When a free-standing (110)-cut membrane of rutile-structured TiO₂ (P42/mnm) comprising 4 cationic layers (2×1 cell, with 2 HCl taken up on each face per 38 Å² cell) is calculated with r2SCAN on r2SCAN+rVV10 geometries (remark: not checked against measurements; these methods wrongly put other TiO2 phases below rutile), the energy above the bulk rutile polymorph (P42/mnm) plus free HCl at 0 K is -39.9 meV per cation.